DFT results

Crystal; System; Functional; Remark; Initial-state Ga 1s binding-energy shift (relative to its element's mean in the defect-free film) [eV]; Initial-state Ga 1s binding-energy shift (relative to the same atom without the defect) [eV]
amorphous phase of InGaZnO₄ (270 K/ps quench); "Ga atom (bonded to 4 O; 2.36 Å from the defect) at an O vacancy holding two H (charge +2; as one H on metal and a hydroxyl; the missing O was bonded to 1 In, 1 Ga and 2 Zn; nearest metals Ga at 1.8 Å, In at 2.1 Å, Zn at 2.4 Å, Zn at 2.5 Å and In at 3.5 Å)"; r²SCAN; "not checked against measurements; a learned potential made the glass; without the cell's charged background, about 0.2 eV higher per unit of positive charge; with the core hole its sign may differ"; 0.43; 0.47
amorphous Ga2O3; "Ga atom (bonded to 6 O; to 5 O without the defect; 3.86 Å from the defect) at an O vacancy holding two H (charge 0; as two H on metals; the missing O was bonded to 3 Ga; nearest metals Ga at 1.7 Å, Ga at 1.9 Å, Ga at 2.1 Å, Ga at 2.9 Å and Ga at 3.2 Å)"; r²SCAN; "not checked against measurements; a learned potential made the glass; with the core hole its sign may differ"; -0.15; 0.05
amorphous In-Ga-Zn oxide (In:Ga:Zn = 1:2:1); "Ga atom (bonded to 4 O; to 5 O without the defect; 2.67 Å from the defect) at interstitial H (charge +1; as a hydroxyl; nearest metals Ga at 2.4 Å, Ga at 2.4 Å, Ga at 2.7 Å, Ga at 2.8 Å and Ga at 3.2 Å)"; r²SCAN; "not checked against measurements; a learned potential made the glass; includes a lasting rearrangement of the glass; without the cell's charged background, about 0.2 eV higher per unit of positive charge; with the core hole its sign may differ"; 0.18; 0.11
non-crystalline In–Ga–Zn oxide with [In]:[Ga]:[Zn] = 1:1:2; "Ga atom (bonded to 4 O; 2.87 Å from the defect) at interstitial H (charge -1; as H on metal; nearest metals Zn at 1.7 Å, In at 1.9 Å, Zn at 2.7 Å, Ga at 2.9 Å and Zn at 3.4 Å)"; r²SCAN; "not checked against measurements; a learned potential made the glass; usually not the lowest form at this charge; includes a lasting rearrangement of the glass; without the cell's charged background, about 0.2 eV higher per unit of positive charge; with the core hole its sign may differ"; 0.07; 0.18